an O vacancy in the near-interface region of crystalline monoclinic HfO2(001) on amorphous SiO2 (6.2 Å into the amorphous SiO2 from interface 2, at a site bonded to 2 Si) was studied in HISS (remark: one site in one model; a metastable level in HSE06; includes a wider rearrangement of the stack; the same calculation in HSE06 missed its lab check), where its defect level (+1/0) measured from the valence band edge of monoclinic HfO2 equals 2.82 eV.